| Crystal | Symmetry | Case | Theory | EA [eV] |
|---|---|---|---|---|
| trigonal SnGe5 | P3m1 | (11-20) slab, 8.4 Å film, hydrogen-capped | GGA-PBEsol | 3.82 |